Computed values

vdW-DF3-opt2 predicts that BaCa2La3Ge3Sn3 in C2 (remark: doubtful: it includes the strain energy of another functional's geometry) has a ΔH_mix relative to CaLaGeSn (Amm2) and BaLaGeSn (Amm2) of 11.94 meV atom⁻¹.